DFT results

B1 PbTe, Bi-for-Te substitution, 1 of 16 replaced | RPBE (remark: doubtful) | substitutional energy 1.54 eV
LaYTa2O8 (lanthanum yttrium tantalum oxide) (P2) | SevenNet-l3i5 (machine-learned potential) | K_0 123 GPa
VW3Ge2Si6 (C2/m), Ga-for-Si substitution (next to 1 Ge, 4 Si, 3 V and 2 W), 1 of 18 replaced | GGA-PBEsol | unit-cell edge length a 7.928 angstrom | lattice parameter b 4.548 angstrom | lattice constant c 9.079 angstrom | average distance from the dopant site to its 10 nearest neighbors 2.651 angstrom | atomic volume change ΔΩ/Ω_0 0.544 %
Cd2HgSeTe2 (P3m1) | Stillinger-Weber (force field) | shear modulus (VRH average) 19.66 GPa | E_VRH 51.52 GPa | elastic constant C11 74.26 GPa | elastic constant C12 32.88 GPa | elastic constant C13 29.37 GPa | elastic constant C33 75.76 GPa